Computed values

| Formula | Symmetry | Functional | Computed band gap [eV] |
|---|---|---|---|
| Gd3AlO6 | Cmc21 | HSE06 hybrid DFT | 5.8 |
| ordered Ge0.5Si0.5S2 | I-4 | DD-RSH-CAM with spin-orbit coupling | 4.3 |